At the r2SCAN level, the (10-10) surface of NiAgCu4 [P-3m1] (6.7 Å film) shows a net moment of 0.10 μB per atom.
At the PBEsol level, a neutral vacancy on the copper sublattice (site 2 of 3) in ZrCu$_{9}$In$_{2}$ [No. 166] (vs. pure elements, 36 atoms/cell) shows a defect formation energy of 1.31 eV.